First-principles data

Within r2SCAN+rVV10, Zn₃As₂O₃Cl₆ [I4̄3m, #217] is found to have a formation energy from the elements of -1.32 eV/atom.

shcherbinaite (vanadium(V) oxide) was studied in DFT-r2SCAN, where its formation energy from the elements equals -2.47 eV/atom. In the lab, V2O5 (Pmmn) shows a formation enthalpy of -373 kcal/mol (298 K).

Within DFT-r2SCAN, Tc2Pd4N [R-3m] is found to have a formation energy from the elements of 0.05 eV/atom.

Within DFT-r2SCAN, CsLuCdSe₃ [Cmcm, #63] is found to have a formation energy from the elements of -1.55 eV/atom.